ωB97M-V//r2SCAN+rVV10 gives Hf(NO3)4 adsorbed on a full inhibitor layer of butanethiol (bound by BuSH + OH* → C4H9S* + H2O; 3.3 per nm²), less one molecule per cell, on a-HfO₂ with a surface OH coverage of 6.7 per nm² (supercell area of 1.19 nm²) (remark: not checked against measurements; one patch of a glass that a learned potential made) an E_ads of the molecule (negative = bound) of -1.80 eV. r2SCAN+rVV10 predicts that H2 adsorbed on methylated amorphous SiO2 (a model of SiOCH), with 2.8 Si-CH3 and 1.4 OH per nm², carrying the product of O-H* + Ru(dmpd)2 → O-Ru(dmpd)* + Hdmpd (supercell area of 1.45 nm²) (remark: one patch of a glass that a learned potential made; the precursor's own reaction is doubtful; the slab may have a lower form) has a shortest distance from the molecule's H to the surface's Ru of 1.77 Å, a maximum H–H bond elongation in the adsorbed molecule relative to the free molecule of 13 % and a Bader net charge of the adsorbate of -0.02 e. transition-state theory on r2SCAN+rVV10 predicts that the reaction Co(CO)3(NO) → Co(CO)3* + NO* at a full inhibitor layer of aniline (bound by aniline → C6H6N* + ½ H2; 4.5 per nm²) on clean (100) surface of TiN (at a gas pressure of 10 Pa, in a 1.78 nm² simulation cell) (remark: not checked against measurements; a higher saddle may lie on the way; no saddle was found; the product can fall back, so it assumes a further step that takes 1 s; the products lie above the transition state; with estimated vibrations) has a log₁₀ of the net reaction rate per surface site (s⁻¹) at 150 °C, side reactions ignored of -33.0, a log₁₀ of the net reaction rate per surface site (s⁻¹) at 250 °C, side reactions ignored of -29.6 and a log₁₀ of the net reaction rate per surface site (s⁻¹) at 350 °C, side reactions ignored of -27.3. r2SCAN+rVV10 predicts that the reaction C8H17S* → C8H17* + S* at a full inhibitor layer of 1-octanethiol (bound by OctSH → C8H17S* + ½ H2; 6.1 per nm²) on W (110), bare (supercell area of 1.48 nm²) (remark: this method missed its lab check on layers' densities and losses) has an activation barrier of 0.70 eV.